First-principles data

zirconium tungsten molybdenum sulfide ZrWMoS$_6$, neutral Mo antisite on the S site (Mo$_\text{S}$) (next to 2 Mo and 1 W) in a sheet, supercell of 27 atoms; mBEEF (remark: doubtful); electron work function 6.0 eV
(1 1 0)-oriented intermetallic Zr$_2$MnCu surface (P4/mmm), 9.0 Å thin film; HSE; electron work function 4.0 eV
Hf3 S2 Se8 Zr2, P-for-Se substitution (P$_\text{Se}$) (site 4 of 8) in a sheet, x_P = 12.5%; GGA-PBEsol (remark: doubtful); electron work function 5.8 eV
(1 1 0)-oriented intermetallic Sc$_4$AgCu surface (P4/mmm), 9.1 Å thin film; HSE; electron work function 3.2 eV
indium vanadium selenide InVSe$_2$ (P-6m2), (11-20) slab, 8.2 Å thin film; HISS; electron work function 5.0 eV
erbium silver telluride ErAgTe$_2$ (P-42$_1$m), (1 0 0) slab, 3.5 Å thin film; GGA-PBEsol; electron work function 5.0 eV
Au2InSn, (100) film, about 8 Å thick ({11-20} on the underlying hexagonal axes), with Bi for the outermost In; HSE; electron work function 4.4 eV
(0 0 1)-oriented intermetallic HfTi$_5$Ga$_6$ surface (Immm), 6.0 Å thin film; GGA-PBEsol; electron work function 4.1 eV
barium calcium fluoride BaCaF$_2$ (R-3m), (10-10) slab, 11.3 Å thin film; r²SCAN; electron work function 2.4 eV
iridium tin sulfide IrSnS$_4$ (P2/m), two-dimensional (2D) nanosheet, 1L; r²SCAN+D3(BJ); electron work function 6.5 eV
(1 1 0)-oriented intermetallic Ti$_5$Mo$_3$ surface (P4/mmm), 11.2 Å thin film; GGA-PBEsol; electron work function 4.6 eV
Fe2Co2Al7 (C2/m), (100) surface, 8.9 Å film; MVS; electron work function 4.1 eV
LaAs2 (P21/c), (010) surface, 13.7 Å film; N12-SX (remark: doubtful); electron work function 3.0 eV
iron cobalt nickel silicide Fe$_2$Co$_5$Ni$_2$Si (P4/mmm), (1 1 0) slab, 3.5 Å thin film; GGA-PBEsol; electron work function 4.8 eV
(1 0 0)-oriented intermetallic FePt$_4$Ni$_4$ surface (I4/mmm), 7.8 Å thin film; HSE (remark: doubtful: the cells may be in different spin or electronic states, so their differences needn't come from the stated change); electron work function 4.7 eV
intermetallic Y$_3$Ni$_2$CuAl$_3$, (10-10) slab, ~12 Å thick, indexed on the ordered crystal's axes; HSE12; electron work function 2.9 eV